Simulation summary

ZrRuTe [F-43m], +0.8% uniaxial strain along [111] | LDA | mean atomic volume 20.1 Å³ per atom
Nb2TaZr [Fm-3m] | PBEsol | mean atomic volume 18.4 Å³ per atom
ordered GaP0.75Sb0.25 [P-43m] | PBEsol | mean atomic volume 22.0 Å³ per atom
Zn4RhSc [F-43m], -1.2% uniaxial strain along [001] | SevenNet-0 (machine-learned potential) | mean atomic volume 15.4 Å³ per atom
Hf3Te2 [I4/mmm], -0.75% biaxial strain in the (001) plane | r2SCAN+D3(BJ) | mean atomic volume 24.4 Å³ per atom
spinel nickel germanate | PET-OMat-S (machine-learned potential) | mean atomic volume 10.3 Å³ per atom
ScY2MgN [P4/mmm] | SCAN+rVV10 | mean atomic volume 21.4 Å³ per atom
SnAlCuSe4 [I-4], -1% biaxial strain in the (001) plane | r2SCAN | mean atomic volume 24.9 Å³ per atom